Calculated properties

Task: estimate the r2SCAN meta-GGA result for Ba4MgTe5 (R-3m).
Answer: conduction-band effective mass 0.40 mₑ